Computed values

1. m-HfO2, nitrogen–zirconium defect pair (N_O–Zr_Hf), charge +2, spin 1/2, on the O site with 3 Hf at a mean 2.08 Å, about C1 symmetry, nucleus: O with 3 Hf at 2.05 to 2.11 Å, 2.69 Å from the atom with the most spin: PBEsol on HSE06 geometries ¹⁷O isotropic hyperfine coupling constant -8.18 MHz, uniaxial hyperfine constant b of the oxygen-17 nucleus (A∥ = a + 2b) -6.67 MHz, ¹⁷O quadrupole coupling constant -0.74 MHz, local spin population from Voronoi analysis 0.041 electrons
2. alpha-Al2O3, calcium–zinc defect pair (Ca_Al–Zn_Al), charge -1, spin 1/2, about C1 symmetry, nucleus: O with 4 Al at 1.85 to 1.98 Å, 2.58 Å from the atom with the most spin: HSE06 ¹⁷O isotropic hyperfine coupling constant -4.06 MHz, uniaxial hyperfine constant b of the oxygen-17 nucleus (A∥ = a + 2b) -4.88 MHz, ¹⁷O quadrupole coupling constant 2.22 MHz, η 0.57, local spin population from Voronoi analysis 0.026 electrons, s-projected spin magnetization within the atom's PAW sphere 0.001 electrons